{"compound": "Ru₄Al", "space_group": "I4/m, tetragonal", "method": "DFT (LDA)", "DOS near EF (about ±0.4 eV) [states/eV per atom]": 1.178}
{"compound": "Hf6MoAl", "space_group": "C2/m", "system": "neutral Hf-on-Al antisite, 32-atom cell", "method": "hybrid DFT (HSE06)", "DOS near EF (about ±0.4 eV) [states/eV per atom]": 0.778}
{"compound": "YNi₃Cu₂", "space_group": "P6/mmm, hexagonal", "system": "Au-on-Cu substitution, 1 out of 12", "method": "rev-vdW-DF2", "DOS near EF (about ±0.4 eV) [states/eV per atom]": 0.787}
{"compound": "TiNb2Ru4Al", "space_group": "R-3m", "system": "Pb substituting for Al, 1 in 4", "method": "rVV10", "DOS near EF (about ±0.4 eV) [states/eV per atom]": 0.739}
{"compound": "Ag₇Sn", "space_group": "Fm3̄m, cubic", "system": "neutral Ag self-interstitial, 32-atom host supercell", "method": "DFT (r2SCAN)", "remark": "doubtful", "DOS near EF (about ±0.4 eV) [states/eV per atom]": 0.284}
{"compound": "HfPdCu", "space_group": "P4/nmm, tetragonal", "system": "Ag-on-Pd substitution, 1 out of 8", "method": "GAM", "DOS near EF (about ±0.4 eV) [states/eV per atom]": 0.432}
{"compound": "HfZrPtTe₆", "space_group": "P3m1, trigonal", "method": "optB88-vdW", "DOS near EF (about ±0.4 eV) [states/eV per atom]": 0.266}
{"compound": "Mg₂TaAlB₈", "space_group": "P6/mmm, hexagonal", "system": "neutral Mg antisite on the Al site, 48-atom host supercell", "method": "DFT (r2SCAN)", "DOS near EF (about ±0.4 eV) [states/eV per atom]": 0.159}
{"compound": "Ba₄PdAg₃", "space_group": "Pmm2, orthorhombic", "method": "DFT (r2SCAN)", "DOS near EF (about ±0.4 eV) [states/eV per atom]": 0.671}
{"compound": "La₄Pt₂Pd₆Al₇Ni", "space_group": "P4̄2m, tetragonal", "system": "two widely spaced dopants", "method": "DFT (r2SCAN)", "DOS near EF (about ±0.4 eV) [states/eV per atom]": 0.664}
{"compound": "corundum-type V₂O₃", "space_group": "R3̄c, rhombohedral", "observed": "ordered moment 1.2 μB (for V)", "method": "DFT-PBEsol", "DOS near EF (about ±0.4 eV) [states/eV per atom]": 0.513, "degree of spin polarisation around EF [%]": 22.92, "max. atomic spin moment ms [μ_B]": 0.870}
{"compound": "Ti2TaMoCo12", "space_group": "Fmm2", "method": "DFT-PBEsol", "DOS near EF (about ±0.4 eV) [states/eV per atom]": 1.264, "degree of spin polarisation around EF [%]": -25.13, "max. atomic spin moment ms [μ_B]": 0.791, "formation energy referenced to the Pmm2 phases of TiMoCo₆ and TiTaCo₆ [meV per atom]": 2.060}
{"compound": "TiPtSi", "space_group": "P6₃mc, hexagonal", "system": "Zn-on-Pt substitution, 1 out of 12", "method": "DFT (LDA)", "DOS near EF (about ±0.4 eV) [states/eV per atom]": 0.493}
{"compound": "1T-TiTe2", "space_group": "P-3m1", "system": "In substituting for Ti, 1 in 9", "method": "rVV10", "DOS near EF (about ±0.4 eV) [states/eV per atom]": 0.578}
{"compound": "HfZrZn₄", "space_group": "F4̄3m, cubic", "system": "neutral Zn vacancy defect, 24-atom host supercell", "method": "HISS", "DOS near EF (about ±0.4 eV) [states/eV per atom]": 0.742}
{"compound": "WMo₃P₆As₂", "space_group": "Cm, monoclinic", "system": "O-on-P substitution (site 2 of 6), 1 out of 18", "method": "DFT-PBEsol", "DOS near EF (about ±0.4 eV) [states/eV per atom]": 0.258}